Computed values

- monoclinic MgTaO2 (#12): RPA@r2SCAN E_f -2.27 eV per atom
- tetragonal In2BiSb (#115): PBEsol G_Hill 16.19 GPa, VRH-averaged elastic modulus E 42.65 GPa, elastic stiffness c11 63.61 GPa, elastic stiffness c12 21.86 GPa, elastic stiffness c13 31.62 GPa, elastic stiffness c33 53.15 GPa
- monoclinic Au5Bi (#10): WC K_0 155 GPa
- Nb4Mo3Ru2 (P-3m1): PET-OMat-S (machine-learned potential) elastic stiffness c44 102.2 GPa, Hill-averaged Poisson ratio 0.327, longitudinal sound velocity v_l (polycrystalline) 5.951 km s⁻¹, transverse elastic wave velocity in the polycrystal 3.017 km s⁻¹, Debye temperature derived from elastic moduli 396.1 K